r²SCAN gives LiMnAlSb2 in P-4m2 a largest atomic magnetic moment of 4.11 Bohr magnetons, a μ_0M of 0.00 T and an E(lowest non-FM order) − E(FM) of -196 meV per magnetic atom.

r²SCAN predicts that Mg2BN2Cl in Imm2 has a bulk modulus B_0 of 82 GPa.

PBE gives huntite-type YCr3B4O12 a computed minimum direct band gap of 2.03 eV.

r²SCAN predicts that FeF3 in Cmcm, orthorhombic has a net magnetization of 0.00 Bohr magnetons per atom.